Calculated properties

formula & symmetry & functional & density of electronic states g(E) within roughly 0.4 eV on either side of the Fermi level [states/eV per atom] \\
\hline
Mo5Al & #10 & SCAN+rVV10 & 0.807 \\
TiGe & #63 & HSE06 hybrid DFT & 0.379 \\